First-principles data

Al on Ga's site with added H near the interface of amorphous HfO2 on amorphous InGa3Zn2O8, 1.1 Å into the amorphous InGa3Zn2O8 from interface 1; HSE06 (remark: one site in one model; not checked against measurements); binding energy relative to interstitial H 4.9 Å into amorphous InGa$_{3}$Zn$_{2}$O$_{8}$, bound positive, Fermi level at the amorphous InGa$_{3}$Zn$_{2}$O$_{8}$ valence band edge 0.03 eV; binding energy relative to interstitial H 4.9 Å into amorphous InGa$_{3}$Zn$_{2}$O$_{8}$, bound positive, midgap Fermi level of amorphous InGa$_{3}$Zn$_{2}$O$_{8}$ 0.03 eV; E$_{bind}$ (> 0 if bound) relative to interstitial H 4.9 Å into amorphous InGa$_{3}$Zn$_{2}$O$_{8}$, E$_{F}$ at CBM (a-InGa$_{3}$Zn$_{2}$O$_{8}$) 0.03 eV